Computed values

formula  system  theory  integrated p spin density inside the atomic PAW sphere [electrons]
alpha-quartz SiO2  F_O–V_O center, charge 0, spin 1/2, about C1 symmetry, nucleus: O with 2 Si at 1.62 to 1.65 Å, 1.65 Å from the atom with the most spin, the lower in isotropic coupling's size of 2 such  HSE  0.045
m-HfO2  Cr_Hf center, charge 0, spin 1, about C1 symmetry, nucleus: O with 1 Cr at 2.06 Å and 3 Hf at 2.17 to 2.26 Å, 2.06 Å from the atom with the most spin  HSE  -0.020